DFT results

interstitial H atom in the vicinity of the a-Al2O3/a-SiO2 interface, distance to interface 1 = 4.7 Å, in a-SiO2, CN(O) = 1 at q = +1, CN(Si) = 1 at q = -1 by DFT-r2SCAN (remark: one site in one model; a metastable level in HSE06; the H stays a proton, with its electrons on the stack's own atoms; not converged with the cell's size; the same calculation in HSE06 missed its lab check) -> ε(0/-1) − E_VBM, a-Al2O3 2.63 eV
V_O near the interface of orthorhombic Hf0.5Zr0.5O2 with its (100) face on amorphous Al2O3, interface 2 + 5.8 Å into o-Hf0.5Zr0.5O2, 2 hafnium + 1 zirconium neighbours by DFT-HSE06 (remark: one site in one model; this method missed its lab check) -> ε(+1/0) − E_VBM, a-Al2O3 3.53 eV, Ec − E(+1/0), amorphous Al2O3 1.91 eV